Formula; Symmetry; Case; Method; Remark; Result
wurtzite Al0.67Sc0.33N with Hf on 6.25% of the cation sites and compensating vacancies on 2.08% of the cation sites; -; stress-free, one quasi-random Al28Sc16Hf3N48 cell, single domain; hybrid DFT (HSE06); not checked against measurements; "C11 291 GPa; C12 149 GPa; C13 130 GPa; C33 187 GPa; C44 105 GPa"
zinc-blende InP; F-43m; O_P, in its lowest form at each charge; hybrid DFT (HSE06); -; "Fermi level above EV at which the stable charge state changes between +1 and 0, for a hydrostatic volume change of -1.5% 1.136 eV; Fermi level above EV at which the stable charge state changes between +1 and 0, for a hydrostatic volume change of +1.5% 1.130 eV; CTL (+1/0) referenced to the valence band edge, -2% in-plane biaxial strain on (001) 1.059 eV; CTL (+1/0) referenced to the valence band edge, +2% in-plane biaxial strain on (001) 1.000 eV; Fermi level above EV at which the stable charge state changes between +1 and 0, at -1% strain under uniaxial stress along [110] 1.082 eV; Fermi level above EV at which the stable charge state changes between +1 and 0, at +1% strain under uniaxial stress along [110] 1.099 eV"
H-terminated Si(100)-(2×1) with one H per dimer atom; -; reaction Si-H* + AlMe2(OiPr) → Si-AlMe(OiPr)* + CH4 (ligand exchange on a hydrogen-ended surface), 1.18 nm² cell; rev-vdW-DF2//r²SCAN+rVV10; not checked against measurements; "barrier height referenced to the adsorbed state 1.07 eV; transition-state energy relative to the separated reactants 0.57 eV; reverse reaction barrier relative to the adsorbed product state 1.55 eV; overall activation energy, largest rise from any state to a later one, with desorption included 1.07 eV"
bare, unpassivated (10-10) AlN; -; "F atom (bonded to Si; one of 2 alike) of intact adsorbed SiF4, coverage 1.08 per nm²"; r²SCAN ΔSCF on r²SCAN+rVV10 geometries; "its lab check passed, but had no case like this; at best metastable, as a reacted form is lower; less sure, as electrons probably drifted into a level that the hole pulls down"; F 1s core-electron binding energy (CEBE) from the adsorbate-free substrate's vacuum level on a scale anchored to one measured line 694.02 eV
ionizing electron–SiF(NH3) collision in the gas phase that yields the SiF cation, a neutral NH3 fragment and 2 free electrons; -; -; PBE0-D3(BJ)//ωB97X-D3(BJ); not checked against measurements; thermodynamic threshold (T = 0 K) 8.40 eV
rhodium (111) substrate carrying an adsorbed layer of atomic phosphorus; -; 1.01 nm² cell; rev-vdW-DF2; "the surface itself rearranges; lies above a mixture of thinner and denser layers in rev-vdW-DF2"; average formation energy per adsorbed species at 17.9 per square nanometre, relative to PH3 and H2 in the gas phase -0.87 eV
gaseous CaF; -; name: calcium monofluoride; binary-encounter-Bethe (BEB) theory on Hartree-Fock orbitals with an ωB97M-V threshold; not checked against measurements; "total electron ionization (EI) cross-section maximum 5.25 Å²; electron energy E_max at peak ionization cross section 43 eV"
4H-SiC; -; (Si_C + V_C) complex, 4H polytype, charge +1, spin 1/2, on the quasi-cubic site of C and the quasi-cubic site of C, about C1 symmetry, nucleus: Si with 3 C at 1.85 to 1.89 Å, 3.2 Å from the atom with the most spin; PBEsol on HSE06 geometries; the isotropic part lacks core polarization; "²⁹Si isotropic hyperfine coupling constant -77.3 MHz; ²⁹Si dipolar hyperfine coupling T (A∥ = a_iso + 2T) -15.4 MHz"
theta-TaN; -; Si_N; DFT (PBEsol); not checked against measurements; "hydrostatic strain-induced shift in formation energy at ΔV/V = -1.5% 401 meV; hydrostatic strain-induced shift in formation energy at ΔV/V = +1.5% -393 meV; formation energy relative to the unstrained crystal at -2% biaxial strain in the (001) plane 815 meV; formation energy relative to the unstrained crystal at +2% biaxial strain in the (001) plane -829 meV; formation energy change ΔE_form (uniaxial stress ∥ [100], -1% strain) 144 meV; formation energy change ΔE_form (uniaxial stress ∥ [100], +1% strain) -146 meV"
non-crystalline In-Zn oxide of metal composition In:Zn = 1:3; -; "In atom (with a share of the trapped electrons; neighbours O at 2.13, 2.15, 2.27 and 2.35 Å; nearest metal Zn at 2.70 Å; 6.16 Å from the defect) at interstitial H (charge -1; as a hydroxyl; nearest metals Zn at 2.4 Å, In at 2.5 Å, Zn at 2.6 Å, In at 2.6 Å and Zn at 2.8 Å)"; DFT (r2SCAN); "a learned potential made the glass; metals trap two of the electrons, and in HSE06 such forms are almost never as stable as charge +1; includes a lasting rearrangement of the glass"; increase in s-electron count within the atomic sphere relative to the same atom without the defect 0.10
methylated amorphous SiO2 with 2.8 × 10¹⁴ Si-CH3/cm² and 1.4 × 10¹⁴ OH/cm² (SiOCH model); -; "reaction PhCOOH → C7H5O2* + H* (by O-H scission, opening one of the surface's Si-O bonds; PhCOOH = benzoic acid), 1.45 nm² cell"; r²SCAN+rVV10; "not checked against measurements; one patch of a glass that a learned potential made; the slab may have a lower form"; reaction energy to the adsorbed products, relative to the separated reactants 0.01 eV
clean Mo(110) vs. amorphous SiO2 with 4.1 OH/nm²; -; "initial uptake of MoCl5 after the inhibitor imidazole (100 Pa; a full layer wherever it stays), precursor at 10 Pa"; transition-state theory on rev-vdW-DF2//r²SCAN+rVV10 (no better than guessing on published processes); "this method missed its lab check on sticking probabilities; first steps on ideal surfaces, not a film's selectivity; one patch of a glass that a learned potential made; the slab has a lower form; this approach missed its lab check on selectivity; uptake on Mo(110) may be too high; uptake on SiO2 may be too low"; "log10 of the uptake rate ratio of Mo(110) to SiO2 at 250 °C 2.0; log10 of the uptake rate ratio of Mo(110) to SiO2 at 400 °C 2.5; log10 of the uptake rate ratio of Mo(110) to SiO2 at 550 °C 2.8"
Pca2_1 HfO2 (011) slab in vacuum (10 cation layers); -; polar axis c, bare; r²SCAN+rVV10; "not checked against measurements; it may have no barrier to the lower form; only metastable"; "cation Bader charge averaged over cation layer 7 (layer 1 at the positive polar face) 2.66 e; cation Bader charge averaged over cation layer 8 (layer 1 at the positive polar face) 2.66 e; cation Bader charge averaged over cation layer 9 (layer 1 at the positive polar face) 2.64 e; cation Bader charge averaged over cation layer 10 (layer 1 at the positive polar face) 2.61 e"
(0001) LaF3; -; reaction La(C2H5)* + F* + C2H6(g) → La(C2H5)2* + HF(g) at a top La atom (originally bonded to 9 F), 1.33 nm² cell; rev-vdW-DF2//r²SCAN+rVV10; "not checked against measurements; a state may be metastable"; ΔE of ligand uptake 3.03 eV
dissociative electron attachment to gas-phase FeF2(CO)3 yielding F⁻ and FeF(CO)3; -; -; PBE0-D3(BJ)//ωB97X-D3(BJ); "not checked against measurements; a ground state's spin is unsure"; thermodynamic threshold (T = 0 K) 0.51 eV
PF3 adlayer on the Ru/Si-terminated RuSi(110) surface (CsCl structure); -; 0.97 nm² cell; harmonic free energies on RPBE//rev-vdW-DF2; "not checked against measurements; rough, and ignores reactions"; "θeq(200 °C, 10 Pa PF3) 0.0 per nm²; θeq(300 °C, 10 Pa PF3) 0.0 per nm²; θeq(400 °C, 10 Pa PF3) 0.0 per nm²"
monoclinic Al3YN4; Cm; Sb_Y, an ordered alloy; DD-RSH-CAM; a charge may not be stable; "charge-state transition level (+2/+1) referenced to the VBM 3.12 eV; charge-state transition level (+2/+1) under the CBM 1.15 eV; charge-state transition level (+1/0) referenced to the VBM 3.28 eV; charge-state transition level (+1/0) under the CBM 0.99 eV"
(0001) face of beta-Si3N4 bearing 6.0 NH2 and 6.0 NH species per square nanometre; -; "surface N atom (bonded to 2 H and Si, and to In of the adsorbate; donating an H bond to N; level with the adsorbate-free surface's top heavy atom) beside intact adsorbed InMe3, coverage 0.67 per nm²"; HSE06 ΔSCF on r²SCAN+rVV10 geometries; its lab check passed, but had no case like this; "N 1s core-electron binding energy (CEBE) from the adsorbate-free substrate's vacuum level on a scale anchored to one measured line 402.42 eV; EB(N 1s) − EB(substrate N 1s) 1.98 eV"
gaseous MgBr(OH); -; name: bromo(hydroxo)magnesium; binary-encounter-Bethe (BEB) theory on Hartree-Fock orbitals with an ωB97M-V threshold; not checked against measurements; "total electron-impact ionization cross section at 100 eV 8.01 Å²; total electron-impact ionization cross section at 200 eV 6.14 Å²; total electron-impact ionization cross section at 500 eV 3.52 Å²; total electron-impact ionization cross section at 1000 eV 2.11 Å²"
surface-bound Si2H6 on silicon-terminated NiSi2(111); -; -; rev-vdW-DF2; this method missed its lab check on binding energies; "Gibbs free energy change on adsorption (harmonic) at 200 °C and 10 Pa 0.73 eV; Gibbs free energy change on adsorption (harmonic) at 300 °C and 10 Pa 0.95 eV; Gibbs free energy change on adsorption (harmonic) at 400 °C and 10 Pa 1.16 eV"
bare W(110) surface; -; "reaction HfI4 → HfI3* + I* at a full inhibitor layer of pyridine (bound by pyridine → C5H4N* + ½ H2; 4.7 per nm²), 1.48 nm² cell, gas at 10 Pa"; transition-state theory on r²SCAN+rVV10; "not checked against measurements; from a constrained structure, not a true saddle; the inhibitors move aside, over an unknown barrier; the product can fall back, so it assumes a further step that takes 1 s; with estimated vibrations"; "log10 of the site-normalized net reaction rate in s⁻¹ at 150 °C, with competing channels neglected -15.8; log10 of the site-normalized net reaction rate in s⁻¹ at 250 °C, with competing channels neglected -15.5; log10 of the site-normalized net reaction rate in s⁻¹ at 350 °C, with competing channels neglected -15.3"
water attack on the SiN_x model cluster Si(NH2)F2-NHSiH3 in the aqueous phase with rupture of the Si–N bond; -; 3 further explicit waters, in pure water, associative path; ωB97M-V/SMD//B3LYP-D4; "this method missed its lab check; in ωB97M-V/SMD it lies below a neighboring minimum, so is no barrier from that side"; free energy of the third transition state (2 hydrogen transfers) relative to the isolated reactants at 25 °C 32.2 kJ/mol
the reaction Cu(hfac)2* → Cu(CF3C(O)CC(CF3)O)(hfac)* + H* on Al-terminated θ-CuAl2(001) precovered with 3.8 C2H5 per nm²; -; 1.83 nm² cell, hfac: hexafluoroacetylacetonate; rev-vdW-DF2; "this method missed its lab check on clean surfaces' barriers; the barrier may be too high, as the path starts above the reactants' lowest state; the layer rearranges into a higher form than its reference, and a lower one may exist"; transition-state energy relative to the gas-phase reactant -1.99 eV
amorphous As2Se3 network; -; reaction As-As + H2O → As-OH + H-As of one molecule with one As-As bond, at one 2.52 Å bond picked for a low transition state, with the attacked As bonded to 2 Se and 1 As, and the leaving As to 2 Se and 1 As at angles of 86° and 96° to the bond; r²SCAN+rVV10; "barely checked against measurements; a learned potential made the glass; other bonds change too; probably about 0.2 eV too low, to judge by coupled cluster on molecules; the highest of 2 saddles; includes a lasting rearrangement of the glass"; ΔE‡ (relative to the separated gas molecule and glass) 1.20 eV